Calculated properties

InGaZnO₄ in a low-density amorphous state at 5.53 g/cm³, In atom (bonded to 6 O; 2.72 Å from the defect) at an O vacancy holding two H (charge +2; as one H on metal and a hydroxyl; the missing O was bonded to 1 In and 2 Ga; nearest metals Ga at 1.7 Å, In at 2.2 Å, Ga at 2.5 Å, Zn at 3.0 Å and Ga at 3.5 Å) / HSE06 on r²SCAN geometries (remark: such values missed their lab check, which had only other elements; a learned potential made the glass) / indium-115 quadrupolar coupling C_Q 193 MHz